First-principles data

- EuPd₅ (space group Cmmm, No. 65): optPBE-vdW density of states N(E) averaged over approximately E_F ± 0.4 eV 2.082 states/eV per atom, spin polarization P close to the Fermi level 63.07 %, maximum local spin moment 6.425 μB
- La₃GaO (space group C2/m, No. 12), neutral La vacancy defect (15-fold site), relative to the pure elements, supercell of 30 atoms: BEEF-vdW (remark: doubtful: it includes the strain energy of another functional's geometry) formation energy E_f 2.22 eV